rev-vdW-DF2 run on cyclo[CH2CH2CH2CH2CH] adsorbed on N/Ti-terminated TiN(100) finished: minimum adsorbate–surface C–Ti distance = 2.22 Å, longest carbon-carbon bond length in the adsorbate = 1.55 Å